Relaxed structures from a DFT study of SiIOC(CH3)(CHC(CH3)(O)) adsorbed on Sc/Si-terminated ScSi(010) (axes c < a < b)

They can include metastable forms and reference structures, such as a clean host or a free molecule. Learned potentials proposed many of the starting structures, and made any amorphous part.

A slab (C5H7IO2Sc32Si33), relaxed in rev-vdW-DF2 with the first 32 atoms held:
80
Lattice="10.8048 0 0 -0.896 10.7675 0 0 0 25" pbc="T T F"
Sc 0.619 0.673 6
Sc 6.022 0.673 6
Sc 3.096 3.365 6
Sc 8.499 3.365 6
Sc 0.171 6.057 6
Sc 5.574 6.057 6
Sc 2.648 8.749 6
Sc 8.051 8.749 6
Si 3.321 0.673 6.562
Si 8.723 0.673 6.562
Si 0.395 3.365 6.562
Si 5.798 3.365 6.562
Si 2.873 6.057 6.562
Si 8.275 6.057 6.562
Si -0.053 8.749 6.562
Si 5.35 8.749 6.562
Si 4.559 2.019 8.182
Si 9.961 2.019 8.182
Si 1.634 4.711 8.182
Si 7.036 4.711 8.182
Si 4.111 7.403 8.182
Si 9.514 7.403 8.182
Si 1.186 10.095 8.182
Si 6.588 10.095 8.182
Sc 1.858 2.019 8.744
Sc 7.26 2.019 8.744
Sc 4.335 4.711 8.744
Sc 9.738 4.711 8.744
Sc 1.41 7.403 8.744
Sc 6.812 7.403 8.744
Sc 3.887 10.095 8.744
Sc 9.289 10.095 8.744
Sc 4.546 2.025 10.948
Sc 7.018 4.734 10.924
Sc 4.122 7.418 10.943
Sc 9.536 7.378 10.924
Sc 1.212 10.074 10.932
Sc 9.951 2.001 10.969
Sc 1.606 4.689 10.955
Sc 6.617 10.112 10.95
Si 7.251 2.048 11.443
Si 1.847 2.013 11.511
Si 4.29 4.729 11.506
Si 9.731 4.694 11.507
Si 1.432 7.38 11.514
Si 6.82 7.426 11.487
Si 3.894 10.084 11.514
Si 9.319 10.073 11.473
Si 6.051 0.717 13.048
Si 0.686 0.6 13.062
Si 8.415 3.393 13.059
Si 8.123 8.719 13.073
Si 3.011 3.354 13.187
Si 0.174 5.986 13.194
Si 5.559 6.142 13.153
Si 2.712 8.719 13.17
Sc 5.738 3.46 13.569
Sc 2.867 6.046 13.618
Sc 8.263 6.052 13.57
Sc -0.009 8.708 13.598
Sc 3.367 0.647 13.707
Sc 5.525 8.887 13.744
Sc 0.184 3.161 13.832
Sc 8.783 0.656 13.873
O 9.738 1.963 15.343
Si 5.978 1.624 15.368
C 6.987 10.39 15.758
H 6.814 8.231 15.903
H 5.223 9.108 16.026
C 10.051 0.926 16.137
O 7.161 0.81 16.183
C 8.389 10.54 16.204
C 6.311 9.144 16.278
H 1.288 1.534 16.392
I 3.852 0.219 16.567
H 8.839 9.706 16.753
C 0.456 1.125 16.983
H 6.304 9.086 17.384
H 0.788 0.203 17.477
H 0.209 1.865 17.765

A slab (C5H7IO2Sc32Si33), relaxed in rev-vdW-DF2 with the first 32 atoms held:
80
Lattice="10.8048 0 0 -0.896 10.7675 0 0 0 25" pbc="T T F"
Sc 0.619 0.673 6
Sc 6.022 0.673 6
Sc 3.096 3.365 6
Sc 8.499 3.365 6
Sc 0.171 6.057 6
Sc 5.574 6.057 6
Sc 2.648 8.749 6
Sc 8.051 8.749 6
Si 3.321 0.673 6.562
Si 8.723 0.673 6.562
Si 0.395 3.365 6.562
Si 5.798 3.365 6.562
Si 2.873 6.057 6.562
Si 8.275 6.057 6.562
Si -0.053 8.749 6.562
Si 5.35 8.749 6.562
Si 4.559 2.019 8.182
Si 9.961 2.019 8.182
Si 1.634 4.711 8.182
Si 7.036 4.711 8.182
Si 4.111 7.403 8.182
Si 9.514 7.403 8.182
Si 1.186 10.095 8.182
Si 6.588 10.095 8.182
Sc 1.858 2.019 8.744
Sc 7.26 2.019 8.744
Sc 4.335 4.711 8.744
Sc 9.738 4.711 8.744
Sc 1.41 7.403 8.744
Sc 6.812 7.403 8.744
Sc 3.887 10.095 8.744
Sc 9.289 10.095 8.744
Sc 4.546 2 10.937
Sc 9.931 2.012 10.933
Sc 1.626 4.689 10.944
Sc 7.047 4.732 10.924
Sc 4.121 7.419 10.927
Sc 9.541 7.398 10.948
Sc 6.592 10.129 10.931
Sc 1.196 10.056 10.953
Si 6.84 7.44 11.44
Si 1.827 1.972 11.474
Si 7.228 2.038 11.496
Si 4.341 4.735 11.475
Si 9.733 4.723 11.527
Si 1.433 7.365 11.544
Si 3.886 10.096 11.533
Si 9.295 10.084 11.499
Si 3.113 3.302 13.007
Si 5.618 6.133 12.984
Si 8.462 3.348 13.105
Si 8.056 8.739 13.148
Si 0.608 0.641 13.156
Si 6.029 0.711 13.169
Si 0.198 6.042 13.186
Si 2.663 8.695 13.186
Sc 8.723 0.67 13.581
Sc 0.336 3.32 13.58
Sc -0.057 8.739 13.611
Sc 5.37 8.762 13.578
Sc 3.321 0.655 13.701
Sc 5.757 3.505 13.721
Sc 3.039 5.896 13.848
Sc 8.206 6.022 13.792
Si 2.265 3.302 15.329
C 4.536 5.075 15.584
O 7.55 5.429 15.599
H 3.938 7.217 15.64
O 3.17 4.659 15.861
H 5.674 6.866 15.975
C 5.569 4.15 16.063
C 6.944 4.373 16.119
C 4.648 6.494 16.118
H 8.726 3.183 16.294
I 3.34 1.043 16.593
H 5.214 3.246 16.567
C 7.833 3.433 16.889
H 7.309 2.513 17.18
H 4.405 6.515 17.195
H 8.184 3.942 17.802

A slab (C5H7IO2Sc32Si33), relaxed in rev-vdW-DF2 with the first 32 atoms held:
80
Lattice="10.8048 0 0 -0.896 10.7675 0 0 0 25" pbc="T T F"
Sc 0.619 0.673 6
Sc 6.022 0.673 6
Sc 3.096 3.365 6
Sc 8.499 3.365 6
Sc 0.171 6.057 6
Sc 5.574 6.057 6
Sc 2.648 8.749 6
Sc 8.051 8.749 6
Si 3.321 0.673 6.562
Si 8.723 0.673 6.562
Si 0.395 3.365 6.562
Si 5.798 3.365 6.562
Si 2.873 6.057 6.562
Si 8.275 6.057 6.562
Si -0.053 8.749 6.562
Si 5.35 8.749 6.562
Si 4.559 2.019 8.182
Si 9.961 2.019 8.182
Si 1.634 4.711 8.182
Si 7.036 4.711 8.182
Si 4.111 7.403 8.182
Si 9.514 7.403 8.182
Si 1.186 10.095 8.182
Si 6.588 10.095 8.182
Sc 1.858 2.019 8.744
Sc 7.26 2.019 8.744
Sc 4.335 4.711 8.744
Sc 9.738 4.711 8.744
Sc 1.41 7.403 8.744
Sc 6.812 7.403 8.744
Sc 3.887 10.095 8.744
Sc 9.289 10.095 8.744
Sc 9.949 2.025 10.926
Sc 1.64 4.712 10.943
Sc 4.112 7.408 10.941
Sc 9.517 7.385 10.949
Sc 1.185 10.084 10.912
Sc 6.571 10.108 10.942
Sc 4.56 2.02 10.952
Sc 7.055 4.716 10.954
Si 9.259 10.081 11.445
Si 1.873 2.037 11.473
Si 7.257 2.021 11.539
Si 4.337 4.716 11.524
Si 9.757 4.705 11.512
Si 1.41 7.385 11.523
Si 6.813 7.409 11.504
Si 3.882 10.108 11.513
Si 0.61 0.662 12.913
Si 8.499 3.395 13.142
Si 0.173 6.027 13.144
Si 2.661 8.753 13.089
Si 8.044 8.775 13.12
Si 6.003 0.676 13.199
Si 3.089 3.361 13.152
Si 5.593 6.065 13.177
Sc 5.795 3.378 13.607
Sc 5.35 8.745 13.606
Sc 2.866 6.071 13.725
Sc 8.329 6.124 13.652
Sc -0.052 8.797 13.667
Sc 3.17 0.633 13.762
Sc 8.829 0.717 13.811
Sc 0.395 3.248 13.77
O 9.832 1.066 15.49
H 10.15 3.796 15.637
O 0.274 9.511 15.657
C 1.14 10.672 15.794
C 0.125 1.722 15.898
C 1.407 1.182 16.032
H 2.933 9.528 16.25
H 2.124 1.909 16.432
C -0.131 3.128 16.388
Si -0.165 8.004 16.391
I 2.382 6.471 16.534
H 0.778 3.642 16.731
C 2.335 10.352 16.668
H 3.885 0.468 16.77
H 9.938 3.116 17.209
H 2.029 10.052 17.691

A slab (C5H7IO2Sc32Si33), relaxed in rev-vdW-DF2 with the first 32 atoms held:
80
Lattice="10.8048 0 0 -0.896 10.7675 0 0 0 25" pbc="T T F"
Sc 0.619 0.673 6
Sc 6.022 0.673 6
Sc 3.096 3.365 6
Sc 8.499 3.365 6
Sc 0.171 6.057 6
Sc 5.574 6.057 6
Sc 2.648 8.749 6
Sc 8.051 8.749 6
Si 3.321 0.673 6.562
Si 8.723 0.673 6.562
Si 0.395 3.365 6.562
Si 5.798 3.365 6.562
Si 2.873 6.057 6.562
Si 8.275 6.057 6.562
Si -0.053 8.749 6.562
Si 5.35 8.749 6.562
Si 4.559 2.019 8.182
Si 9.961 2.019 8.182
Si 1.634 4.711 8.182
Si 7.036 4.711 8.182
Si 4.111 7.403 8.182
Si 9.514 7.403 8.182
Si 1.186 10.095 8.182
Si 6.588 10.095 8.182
Sc 1.858 2.019 8.744
Sc 7.26 2.019 8.744
Sc 4.335 4.711 8.744
Sc 9.738 4.711 8.744
Sc 1.41 7.403 8.744
Sc 6.812 7.403 8.744
Sc 3.887 10.095 8.744
Sc 9.289 10.095 8.744
Sc 4.566 2.028 10.923
Sc 9.999 2.027 10.938
Sc 1.633 4.68 10.936
Sc 7.023 4.745 10.949
Sc 4.103 7.376 10.937
Sc 1.161 10.078 10.938
Sc 6.61 10.1 10.929
Sc 9.485 7.418 10.956
Si 7.309 2.067 11.44
Si 1.383 7.374 11.447
Si 1.882 2 11.509
Si 4.337 4.697 11.537
Si 9.731 4.724 11.5
Si 3.857 10.064 11.452
Si 6.79 7.435 11.555
Si 9.29 10.099 11.559
Si 6.047 0.676 12.886
Si 2.618 8.674 13.005
Si 0.65 0.699 13.125
Si 8.498 3.401 13.137
Si 3.092 3.321 13.177
Si 0.166 6.072 13.153
Si 5.565 6.08 13.202
Si 8.028 8.765 13.199
Sc 0.382 3.373 13.601
Sc 2.854 6.04 13.58
Sc 8.277 6.061 13.613
Sc 8.725 0.72 13.701
Sc 5.795 3.307 13.678
Sc 3.418 0.547 13.768
Sc 0.039 8.797 13.823
Sc 5.221 8.928 13.833
Si 6.251 1.139 15.214
H 4.419 7.585 15.596
O 0.73 9.389 15.612
C 3.756 9.719 15.558
O 5.099 10.209 15.743
H 2.696 7.899 16.006
C 3.718 8.298 16.1
C 2.734 10.606 16.123
C 1.368 10.381 16.213
H 0.636 0.977 16.498
I 8.678 0.843 16.591
H 4.007 0.674 16.72
C 1.436 0.506 17.087
H 4.013 8.292 17.165
H 2.041 1.283 17.571
H 0.045 10.668 17.863

A slab (C5H7IO2Sc32Si33), relaxed in rev-vdW-DF2 with the first 32 atoms held:
80
Lattice="10.8048 0 0 -0.896 10.7675 0 0 0 25" pbc="T T F"
Sc 0.619 0.673 6
Sc 6.022 0.673 6
Sc 3.096 3.365 6
Sc 8.499 3.365 6
Sc 0.171 6.057 6
Sc 5.574 6.057 6
Sc 2.648 8.749 6
Sc 8.051 8.749 6
Si 3.321 0.673 6.562
Si 8.723 0.673 6.562
Si 0.395 3.365 6.562
Si 5.798 3.365 6.562
Si 2.873 6.057 6.562
Si 8.275 6.057 6.562
Si -0.053 8.749 6.562
Si 5.35 8.749 6.562
Si 4.559 2.019 8.182
Si 9.961 2.019 8.182
Si 1.634 4.711 8.182
Si 7.036 4.711 8.182
Si 4.111 7.403 8.182
Si 9.514 7.403 8.182
Si 1.186 10.095 8.182
Si 6.588 10.095 8.182
Sc 1.858 2.019 8.744
Sc 7.26 2.019 8.744
Sc 4.335 4.711 8.744
Sc 9.738 4.711 8.744
Sc 1.41 7.403 8.744
Sc 6.812 7.403 8.744
Sc 3.887 10.095 8.744
Sc 9.289 10.095 8.744
Sc 4.572 2.021 10.949
Sc 9.954 2.016 10.921
Sc 1.647 4.742 10.919
Sc 7.029 4.699 10.937
Sc 4.126 7.406 10.947
Sc 9.513 7.39 10.934
Sc 6.588 10.078 10.95
Sc 1.195 10.113 10.956
Si 7.249 1.992 11.456
Si 1.889 2.069 11.462
Si 4.347 4.715 11.505
Si 9.745 4.713 11.499
Si 1.422 7.424 11.505
Si 6.831 7.392 11.55
Si 3.895 10.104 11.532
Si 9.263 10.062 11.484
Si 0.632 0.69 12.918
Si 8.442 3.348 12.976
Si 6.11 0.653 13.118
Si 3.072 3.403 13.093
Si 0.194 6.054 13.111
Si 5.581 6.031 13.181
Si 2.659 8.771 13.187
Si 8.048 8.765 13.191
Sc 2.876 6.068 13.591
Sc 5.355 8.744 13.621
Sc 0.312 3.31 13.697
Sc -0.057 8.743 13.653
Sc 3.329 0.749 13.812
Sc 5.763 3.299 13.778
Sc 8.321 5.969 13.807
Sc 8.978 0.91 14.013
Si 0.816 0.189 15.198
O 8.535 5.075 15.556
C 9.976 2.415 15.656
H 1.334 3.028 15.661
O 10.153 0.968 15.867
H 0.113 4.303 16.114
I 4.527 2.042 16.199
C 0.355 3.225 16.174
C 8.71 2.813 16.319
C 8.143 4.065 16.337
H 6.212 4.908 16.814
H 8.293 2.079 17.017
H 0.57 2.991 17.23
C 7.071 4.441 17.323
H 6.719 3.581 17.904
H 7.478 5.197 18.016
